Simulation summary

Formula & Symmetry & Case & Functional & Remark & Result & expt. \\
\hline
WS3 & Pm-3m & - & RPBE & - & volume 26.3 Å³ per atom & - \\
Ge$_5$SiN$_8$ & R-3m, #166 & -3.6% strain applied along the [1-100] axis & rSCAN & doubtful & hole mass (harmonic mean over directions) 0.794 m_e & - \\
In$_2$AlP$_3$ & I-4m2, #119 & - & GLLB-SC & - & calculated band gap 2.21 eV & - \\
Ta$_3$Nb$_3$AsP$_5$ & Cm, #8 & - & PET-MAD-S 1.6 (machine-learned potential) & - & shear modulus (Hill average) 99.34 GPa; Young's modulus (Hill average) 249.2 GPa & - \\
rhombohedral elemental antimony & R-3m, #166 & at 0.5 gigapascals & DFT (PBEsol) & - & change in volume -1.076 % & - \\
Ni$_2$Cu & I4/mmm, #139 & (001) biaxial strain, ε$_∥$ = +2%, ε$_⊥$ = 0 & DFT (PBEsol) & - & mean distance to the nearest neighbour 2.466 Å; shortest distance from Ni to its first shell of neighbours 2.441 Å; longest distance from Ni to its first shell of neighbours 2.527 Å & - \\
NaLiSb$_2$Se$_4$ & Pmm2, #25 & - & hybrid DFT (HSE06) & - & calculated smallest direct gap 0.525 eV & - \\
Ti2IrNiSi2 & Pmn21 & +1.5% biaxial strain in the (100) plane & DFT (r2SCAN) & - & density of states within about 0.4 eV of the Fermi level 0.608 states/eV per atom; energy relative to the unstrained cell 5.670 meV/atom; mean in-plane stress, positive in tension 4.434 GPa & - \\
MnCoNi & P3m1, #156 & - & DFT (LDA) & doubtful: it includes the strain energy of another functional's geometry & formation energy 0.24 eV per atom & - \\
Ga$_3$Al$_2$InN$_6$ & P31m, #157 & - & DFT (PBEsol) & without LO-TO splitting & highest zone-center phonon frequency 732 cm⁻¹ & - \\
CaPbSe$_2$ & R-3m, #166 & - & DFT (PBEsol) & - & bulk modulus 53 GPa & - \\
Be$_3$La$_2$Sb$_4$ & P-6m2, #187 & - & DFT (PBE) & - & formation energy -0.20 eV per atom & - \\
Ta$_2$Nb$_3$N$_5$ & C2/m, #12 & at 8 gigapascals & optB88-vdW & - & density of states within about 0.2 eV of the Fermi level 0.358 states/eV per atom & - \\
SnO2 & I-42d & - & PBE+D3(BJ) & - & formation energy -1.30 eV per atom & SnO2 (tetragonal, P42/mnm): formation enthalpy -577.6 kJ/mol, or -1.995 eV/atom (298.15 K) \\
CaCrMnO$_4$ & Pmn2$_1$, #31 & - & PBE+U & - & lattice constant a 11.17 Å; lattice constant b 5.341 Å; lattice constant c 5.837 Å & - \\
yttrium orthoniobate & P-4m2, #115 & at 8 gigapascals & DFT (PBEsol) & - & lattice constant a 3.518 Å; lattice constant c 5.242 Å; density 6.292 g/cm³; mean distance to the nearest neighbour 2.083 Å; shortest distance from O to its first shell of neighbours 2.011 Å; longest distance from O to its first shell of neighbours 2.520 Å & YNbO4 (β-fergusonite, C2/c) at ambient pressure: density 5.57 g/cm³ (calculated from cell) \\